| formula | space group | case | theory | remark | result |
|---|---|---|---|---|---|
| titanium aluminum nitride (Ti₂AlN) | P6₃/mmc | B bound to the Ti vacancy, B next to 4 Al and 5 Ti, one Al atom moved from its own site to a site of Ti, including the vacancy's formation, B taken from B2H6 with release of H2, removed Ti referred to the pure element | PBEsol on rescaled r²SCAN geometries | not checked against measurements | solution energy (without zero-point energy) 4.23 eV; solution energy (with zero-point energy from r2SCAN) 3.84 eV |
| nickel silicide (Ni₂Si) | Pnma | silicon-site zinc, rich limits set by the pure elements or spontaneous vacancies, ignoring other compounds | r2SCAN | not checked against measurements | solution energy (Ni-rich, Zn from bulk Zn) -0.77 eV; solution energy (Si-rich, Zn from bulk Zn) 0.81 eV |
| an extra Rh atom in amorphous Al2SiO5 | - | charge +1, Fermi level at mid-gap, mean over cells' lowest sites | DD-PBE0 on r²SCAN geometries | not checked against measurements; a learned potential made the glass | solution energy (against a free Rh atom) -2.51 eV |
| titanium silicide (TiSi₂) | Cmcm | nickel at an interstitial site | optB86b-vdW on r²SCAN geometries | not checked against measurements | solution energy (against bulk Ni) 0.03 eV |